| Compound | Space group | Functional | Remark | Density of states within about 0.2 eV of the Fermi energy [states/eV per atom] | Spin polarisation of the electronic states near the Fermi level [%] | Highest spin moment of any atom [μB] |
|---|---|---|---|---|---|---|
| Sc5Co4Pb | P4/mmm | HSE06 hybrid DFT | doubtful: it relaxed to a cell whose proportions differ from the given one's by over 8% | 0.284 | 6.92 | 1.702 |